Computed values

compound & symmetry & system & functional & remark & result \\
\hline
ScGe2 & Cmcm & -0.8% biaxial strain in the (001) plane & HISS & - & D(E) averaged from about 0.2 eV below to about 0.2 eV above E$_{F}$ 0.289 states/eV per atom; ΔE vs. the undeformed cell 1.253 meV atom⁻¹; mean in-plane stress σ$_{∥}$ (positive = tensile) -1.368 GPa \\
rhombohedral As$_{3}$Sc$_{4}$ & No. 166 & P = 4 GPa & optPBE-vdW & - & D(E) averaged from about 0.2 eV below to about 0.2 eV above E$_{F}$ 0.487 states/eV per atom \\
ZrNbGa & I4/mmm & +2% uniaxial strain along [110] & PBEsol & - & D(E) averaged from about 0.2 eV below to about 0.2 eV above E$_{F}$ 0.827 states/eV per atom; ΔE vs. the undeformed cell 5.467 meV atom⁻¹; uniaxial tensile stress (negative in compression) 4.949 GPa \\
trigonal Co$_{4}$Fe$_{2}$MnPt$_{2}$ & No. 156 & (0001) plane strained biaxially by -1% & HISS & doubtful: the cells may be in different spin or electronic states, so their differences needn't come from the stated change & D(E) averaged from about 0.2 eV below to about 0.2 eV above E$_{F}$ 0.270 states/eV per atom; spin polarisation of the electronic states near the Fermi level -16.17 %; largest single-site spin moment (m$_{max}$) 3.770 Bohr magnetons \\
trigonal NbS$_{2}$Se$_{2}$Sn & No. 164 & (0001) plane strained biaxially by +1% & rev-vdW-DF2 & - & D(E) averaged from about 0.2 eV below to about 0.2 eV above E$_{F}$ 0.390 states/eV per atom; ΔE vs. the undeformed cell 1.959 meV atom⁻¹; mean in-plane stress σ$_{∥}$ (positive = tensile) 1.474 GPa \\
trigonal AgCo$_{8}$Ni & No. 156 & (11$\bar{2}$0) plane strained biaxially by +3% & PBEsol & doubtful & D(E) averaged from about 0.2 eV below to about 0.2 eV above E$_{F}$ 0.850 states/eV per atom; spin polarisation of the electronic states near the Fermi level -63.24 % \\
hexagonal AlIrLu & No. 189 & (0001) plane strained biaxially by -3.6% & HSE06 & - & D(E) averaged from about 0.2 eV below to about 0.2 eV above E$_{F}$ 0.581 states/eV per atom; mean in-plane stress σ$_{∥}$ (positive = tensile) -2.002 GPa \\
rhombohedral Co$_{3}$NiRu & No. 160 & - & r²SCAN & - & D(E) averaged from about 0.2 eV below to about 0.2 eV above E$_{F}$ 0.963 states/eV per atom; spin polarisation of the electronic states near the Fermi level -28.57 %; largest single-site spin moment (m$_{max}$) 1.906 Bohr magnetons \\
trigonal ordered Sr$_{0.5}$Ca$_{0.5}$CuAs & No. 164 & - & LDA & - & D(E) averaged from about 0.2 eV below to about 0.2 eV above E$_{F}$ 0.124 states/eV per atom \\
hexagonal AsC$_{2}$Mn$_{4}$Si & No. 187 & - & LDA & not the ground state & D(E) averaged from about 0.2 eV below to about 0.2 eV above E$_{F}$ 0.810 states/eV per atom; spin polarisation of the electronic states near the Fermi level -7.74 %; largest single-site spin moment (m$_{max}$) 1.283 Bohr magnetons \\
LaPdCuLi & R3m & +1.2% shear strain between [11-20] and [1-100] & vdW-DF2 & - & D(E) averaged from about 0.2 eV below to about 0.2 eV above E$_{F}$ 0.495 states/eV per atom; mean Fermi speed 4.294 10⁵ m/s \\
monoclinic FeNiPdV & No. 10 & - & r²SCAN & doubtful & D(E) averaged from about 0.2 eV below to about 0.2 eV above E$_{F}$ 0.694 states/eV per atom; mean Fermi speed 3.037 10⁵ m/s; spin polarisation of the electronic states near the Fermi level -18.11 %; VRH shear modulus G 86.92 GPa; E$_{VRH}$ 221.0 GPa; largest single-site spin moment (m$_{max}$) 3.134 Bohr magnetons \\